Calculated properties

r2SCAN predicts that Ni2Fe2Co2Pd [Pm] (remark: doubtful: it includes the strain energy of another functional's geometry) has a formation energy referenced to the R3m phases of Ni2Fe2Co3 and Ni2Fe2Pd3 of 29.33 meV per atom.